Calculated properties

Q: What does r²SCAN give for the (203) facet of Ti2MoC3 (Pnma)?
A: The work function φ is 3.91 eV.

Q: What does r²SCAN give for the (001) surface of ErCrCoSi2 (P4/mmm)?
A: The work function φ is 2.76 eV.